formula, case, method, remark, result
the aqueous equilibrium [Zn(H2O)6]²⁺ + C2H4N4 ⇌ [Zn(C2H4N4)(H2O)5]²⁺ + H2O, "ligand, in any protonation state: 3-amino-1,2,4-triazole", LC-ωPBE-D3(BJ)/SMD//B3LYP-D4 with no outer waters, the same calculation in ωB97M-V/SMD missed its lab check; the method's mean absolute error on like measurements is 8.8 log units, log10 K_assoc at T = 25 °C 3.1
amorphous SiO2 with 4.1 OH per nm², "reaction O-H* + HfCp(NMe2)3 → O-Hf(C5H5)(NMe2)2* + HNMe2 (HfCp(NMe2)3 = (cyclopentadienyl)tris(dimethylamido)hafnium) at a full inhibitor layer of butanoic acid (bound by nPrCOOH + OH* → C4H7O2* + H2O; 3.4 per nm²), 1.45 nm² cell", r2SCAN+rVV10, "not checked against measurements; from a constrained structure, not a true saddle; one patch of a glass that a learned potential made; the slab has a lower form", "ETS relative to the separated reactants 0.21 eV; activation energy from the adsorbed state 1.05 eV; change in transition-state energy due to the inhibitor (inhibited − uninhibited, most favorable site on each) 1.80 eV"
vapor-phase oxidative addition (OA) step W(CO)5 + SiH2Cl2 → WH(SiHCl2)(CO)5, -, ωB97X-D3(BJ), -, activation entropy at 298 K and 1 bar relative to the separated reactants on the singlet surface -164.7 J/(mol K); zero-point vibrational energy contribution to the enthalpy of activation from separated reactants along the singlet path 2.0 kJ mol⁻¹
gaseous FeBr2(CO)4⁺, "doublet, cation of: dibromotetracarbonyliron", B2GP-PLYP-D3(BJ)//ωB97X-D3(BJ), -, quartet-state electronic energy with respect to the doublet state 0.83 eV